DFT results

We ran mBEEF on ScRhAu2 (P4/mmm) and found that its formation energy per atom is -0.81 eV/atom.
When silver plumbite (C2/c, no. 15) ((010) in-plane biaxial strain of -2.4%) is calculated with DFT (PBEsol) (remark: without LO-TO splitting), the maximum zone-center phonon frequency (no LO-TO splitting) is 509 cm⁻¹.
When AlAs3Ga4Sb2 (R3m, no. 160) ((10-10) in-plane biaxial strain of +2.4%) is calculated with GAM, the atomic volume is 28.3 Å3/atom.
When MgPtZnIn (F-43m) is calculated with DFT-LDA, the DOS within ~0.2 eV of EF is 0.288 states/eV per atom and the average Fermi velocity is 10.99 10⁵ m/s.
When Hg2Li2PSb (R3m, no. 160) (ε = -1.5% along [1-100], all other strain components zero) is calculated with rSCAN, the DOS within ~0.2 eV of EF is 0.064 states/eV per atom.
We ran GFN1-xTB (tight binding) on boron phosphide (P6_3/mmc, no. 194) and found that its highest Γ-point phonon frequency of the simulation cell is 914.2 cm⁻¹.
When ordered Sn0.25Si0.125Ge0.625 (Cm, no. 8) ((001) in-plane biaxial strain of +2%) is calculated with r2SCAN meta-GGA (remark: without LO-TO splitting), the maximum zone-center phonon frequency (no LO-TO splitting) is 364 cm⁻¹.
We ran HSE06 hybrid DFT on AlGa2N5Sc2 (R3m, no. 160) and found that its calculated Eg (direct) is 3.460 eV.